Calculated properties

Formula, Space group, Case, Method, Result
CoRhNi4Zn2C2, I4/mmm, -, PET-OMat-S (machine-learned potential), shear modulus (Hill average) 73.20 GPa; Young's modulus (Hill average) 195.9 GPa; elastic constant C11 282.2 GPa; elastic constant C12 188.8 GPa; elastic constant C13 117.6 GPa; elastic constant C33 404.2 GPa
trigonal ordered La3MnIn0.5Ga0.5S7, P3, FM state, HISS, computed band gap 3.33 eV